First-principles data

[r²SCAN] monoclinic Ga2TiO5 (C2/c): mass density = 5.48 g cm⁻³, cohesive energy of the solid = 5.56 eV/atom
[r²SCAN+rVV10] monoclinic Cu2TiS3 (Cc), NM calculation: mass density = 4.09 g cm⁻³, cohesive energy of the solid = 4.61 eV/atom